Calculated properties

[DFT-r2SCAN] Co3PdPt2 (Amm2), spins alternating (110) planes: mean density of states in a window of roughly ±0.4 eV centred on EF = 1.016 states/eV per atom, largest on-site spin moment = 2.153 μB
[WC] CrMoRu6 (P-6m2), +3% uniaxial strain along [11-20]: mean density of states in a window of roughly ±0.2 eV centred on EF = 1.099 states/eV per atom
[DFT-HSE06] CaSrBa2S4 (P-1, No. 2): calculated band gap = 3.15 eV
[DFT-r2SCAN] Sn3WN6 (Cmc21): electron effective mass m* = 0.32 m_0
[sX-LDA] C52H46S4 (P-1): calculated minimum direct band gap = 2.304 eV
[DFT (LDA)] Pd6Si (P4/mmm, No. 123), at 2 GPa: mean density of states in a window of roughly ±0.2 eV centred on EF = 0.590 states/eV per atom
[DFT-PBEsol] VRe3S4Te4 (R3m, No. 160), on the lattice of Re3SnS4Te4: mean density of states in a window of roughly ±0.4 eV centred on EF = 0.282 states/eV per atom
[DFT-r2SCAN] Ga6InP3As4 (R3m, No. 160), +2% biaxial strain in the (0001) plane: electron effective mass m* = 0.12 m_0
[DFT-r2SCAN] Hf8Ni4As3P (Cm): mean density of states in a window of roughly ±0.4 eV centred on EF = 0.579 states/eV per atom
[B1WC] FeCu2SiS4 (Pmn2_1, No. 31), spins up-up-down-down (remark: doubtful): calculated band gap = 2.03 eV
[PBEsol+D3] AgLi5O4 (C2/m, No. 12): hole effective mass (harmonic mean over directions) = 3.829 m_0
[HSE12s] PtNi2IrSc2 (C2/c, No. 15): calculated band gap = 0.00 eV